With r²SCAN, we obtain for ordered Cu₂Sn₀.₅Ge₀.₅Te₃ in Cm ([010] axis strained uniaxially by -1%) a DOS within ~0.4 eV of EF of 0.185 states/eV per atom, an energy difference ΔE with respect to the unstrained lattice of 0.666 meV/atom and a σ (uniaxial, tension positive) of -0.716 GPa.
Calculations on FeZn₆Ga₆ in C2/m with GGA-PBEsol yield a DOS within ~0.4 eV of EF of 0.442 states/eV per atom, a spin polarization near the Fermi level of -16.22 % and a largest local spin magnetic moment μ_spin of 0.738 Bohr magnetons.
Calculations on ordered SnS₁.₂₅Te₀.₇₅ in P3m1 with MGGAC yield a DOS within ~0.4 eV of EF of 0.169 states/eV per atom.
Calculations on NpSi in P2₁/m ((100) plane strained biaxially by +3%) with PBEsol+SOC yield a DOS within ~0.4 eV of EF of 2.172 states/eV per atom, a largest local spin magnetic moment μ_spin of 2.913 Bohr magnetons and a largest absolute orbital contribution to an atom's magnetic moment of 1.833 Bohr magnetons.
With r²SCAN, we obtain for Nb2WAl12 in Cm a DOS within ~0.4 eV of EF of 0.406 states/eV per atom.
With MS1, we obtain for Ti₃TaAl₂N₂ in P3̄m1 a DOS within ~0.4 eV of EF of 0.362 states/eV per atom.
Calculations on TaSn₂Pt₂Te₁₀ in C2/m with r2SCAN+D3(BJ) yield a DOS within ~0.4 eV of EF of 0.446 states/eV per atom.
Calculations on ordered Pb₂HgSe₂.₅Te₀.₅ in P3̄m1 with r²SCAN yield a DOS within ~0.4 eV of EF of 0.191 states/eV per atom, an elastic stiffness c11 of 70.60 GPa, an elastic stiffness c12 of 49.97 GPa, an elastic stiffness c13 of 41.36 GPa, an elastic stiffness c33 of 76.89 GPa and an elastic stiffness c44 of 8.53 GPa.
Calculations on HfTa₂AlC₄ in P1 (58% unlike-species pairs, P1 ordering) with optB88-vdW yield a DOS within ~0.4 eV of EF of 0.186 states/eV per atom.
Calculations on ZrNb₂WSe₈ in Pmm2 with BEEF-vdW yield a DOS within ~0.4 eV of EF of 0.578 states/eV per atom.
With r2SCAN+SOC, we obtain for TaCu₆Al₅ in Cmmm ((001) plane strained biaxially by +1.6%) a DOS within ~0.4 eV of EF of 0.374 states/eV per atom, an energy difference ΔE with respect to the unstrained lattice of 1.649 meV/atom and a mean in-plane normal stress in the tension-positive convention of 0.981 GPa.
With GGA-PBEsol, we obtain for HfZr5C3N3 in Cm (-2.4% biaxial strain in the (001) plane) a DOS within ~0.4 eV of EF of 0.300 states/eV per atom, an energy difference ΔE with respect to the unstrained lattice of 23.66 meV/atom and a mean in-plane normal stress in the tension-positive convention of -13.40 GPa.
With SCAN+rVV10, we obtain for WO₂ in Pbcn (same cell size and shape as SnO₂) a DOS within ~0.4 eV of EF of 0.361 states/eV per atom.
With GAM, we obtain for Cu4Ag2PdIn3Sn2 in Pm a DOS within ~0.4 eV of EF of 0.351 states/eV per atom.
With BEEF-vdW, we obtain for Zr4Ir4FeCoNi2Al4 in I-42m (+4.5% biaxial strain in the (001) plane) a DOS within ~0.4 eV of EF of 0.538 states/eV per atom and a spin polarization near the Fermi level of 12.52 %.
With HSE, we obtain for SrCa3MgIn3 in R3m (R3m order with 25% unlike pairs) a DOS within ~0.4 eV of EF of 0.424 states/eV per atom.